Computed values

hexagonal GaInO<sub>3</sub> in P6<sub>3</sub>/mmc, hexagonal, As<sub>O</sub> defect (4-fold site), substituted fraction x = 1/18
functional: DD-r²SCANH
total spin moment m<sub>s</sub> of the cell: 1 μB
maximum site-projected spin moment: 0.361 μB